When Ga5AlP4As2 (P3m1) (-1% uniaxial strain along [11-20]) is calculated with LDA, the average volume per atom is 21 Å3/atom.

We ran MN12-SX on CaMoSe4 (I4_1/a, tetragonal) (at the lattice parameters of SrMoSe4) and found that its calculated lowest direct bandgap is 1.134 eV.